DFT results

Calculations on an O atom (in CH3AlClO3; bonded to 2 O) of the adsorbed product of the step O-AlMeCl* + O3 → O-AlCl(CH2-OOOH)* (earlier: AlMe2Cl monomer binds at O-H and loses Me as CH4) on hydroxylated α-Al2O3 (0001) facet with bridge-bonded OH at a surface concentration of 15.3/nm² (adsorbed at a surface density of 0.73 × 10¹⁴ per cm²) with r2SCAN ΔSCF on r2SCAN+rVV10 geometries (remark: its lab check passed, but had no case like this; the product may have lower forms) yield an O 1s XPS shift due to initial-state effects, measured from the substrate's own peak of 4.31 eV. Calculations on an O atom (bonded to Ru; one of 2 alike) of intact adsorbed RuO4 on chlorinated rutile TiO2(110), with 2.6 terminal Cl and 2.6 bridging Cl per nm² (coverage 0.87 per nm²) with r2SCAN ΔSCF on r2SCAN+rVV10 geometries (remark: its lab check passed, but had no case like this) yield an O 1s XPS shift due to initial-state effects, measured from the substrate's own peak of 2.21 eV. With r2SCAN ΔSCF, we obtain for F on O's site next to a vacancy of O in HfSiO4 in I41/amd (charge -1, atom: O with 1 Si at 1.75 Å and 2 Hf at 2.10 to 2.21 Å, 4.8 Å from the defect) (remark: such values missed their lab check) an initial-state O 1s binding-energy shift with respect to the pristine crystal of -0.86 eV. Calculations on an O atom (bonded to C; O-C 1.14 Å; one of 2 alike) of intact adsorbed Cr(CO)6 on hydroxylated (-111) face of monoclinic-phase HfO2 bearing 2.3 terminal and 2.3 bridging OH groups per square nanometer (adsorbed at a surface density of 0.76 × 10¹⁴ per cm²) with r2SCAN ΔSCF on r2SCAN+rVV10 geometries (remark: its lab check passed, but had no case like this; a bond of the surface opens) yield an O 1s XPS shift due to initial-state effects, measured from the substrate's own peak of 2.44 eV. Calculations on a surface O atom (bonded to O and 3 La; 2.6 Å below the adsorbate-free surface's top heavy atom) beside reacted Cl2 (split into 2 × Cl (on La)) on hydroxylated (0001) surface of hexagonal La2O3 with 10.0 OH groups per nm² (adsorbed at a surface density of 0.83 × 10¹⁴ per cm²) with r2SCAN ΔSCF on r2SCAN+rVV10 geometries (remark: its lab check passed, but had no case like this; one of several forms of this termination; the surface is metastable, as it has a lower form; the substrate's O line converged slowly; other products may be lower) yield an O 1s XPS shift due to initial-state effects, measured from the substrate's own peak of 2.36 eV. With r2SCAN ΔSCF on r2SCAN+rVV10 geometries, we obtain for an O atom (bonded to Mo, and to Si of the surface; O-Mo 1.89 Å, O-surface Si 1.68 Å) of intact adsorbed MoO2Cl2 on clean (100) surface of silicon with p(2×2) ordering of buckled dimers (adsorbed at a surface density of 0.85 × 10¹⁴ per cm²) (remark: not checked against measurements; at best metastable, as a reacted form is lower) an initial-state term of ΔE_B(O 1s) relative to O attached to Mo in MoO2Cl2 gas of -0.23 eV.